Computed values

## V<sub>3</sub>FePt<sub>12</sub> [P4/mmm]
DFT (PBEsol) results
length of lattice vector a: 3.864 Å
cell parameter along the c axis: 15.48 Å